At the r²SCAN+rVV10 level, a (101)-oriented surface of MgRu₂O₈ in No. 1 (remark: perhaps lowered by a distortion) shows a γ_surf of 0.18 J m-2.

At the r²SCAN level, Ru₄ZnSi₃ in No. 125 shows a bulk elastic modulus of 254 GPa.

At the r²SCAN level, a (011̄2)-oriented surface of LaIn(BO₃)₂ in No. 148 shows a γ_surf of 0.90 J m-2.

At the r²SCAN+rVV10 level, Li₄CuZnGe₂ in No. 115 shows a ρ of 4.69 g/cc, an energy relative to competing phases of -7 meV atom⁻¹, a cohesive energy of 2.91 eV atom⁻¹ and a DOS at the Fermi level of 0.19 per eV per atom.